Simulation summary

Formula  Case  Method  Remark  Surface energy per unit area (mean of both faces) [J/m^2]  Energy difference E − E_m (m: bulk monoclinic P21/c phase) [meV per cation]  E(parent bulk) − E(monoclinic P21/c bulk) [meV per cation]  Absolute vacuum-level difference between the two surfaces [eV]
free-standing (010)-oriented film of polar orthorhombic HfO₂ (Pmn21, 6 cation layers thick)  indices defined for lattice constants 3.4, 5.1, 3.8 Å, nothing adsorbed  r²SCAN+rVV10  not checked against measurements  1.31  462.3  109.9  0.00